At the GGA-PBEsol level, the (100) facet of ordered W0.5Mo0.5C (Imm2, orthorhombic) (7.2 Å film) shows an electron work function of 4.54 eV.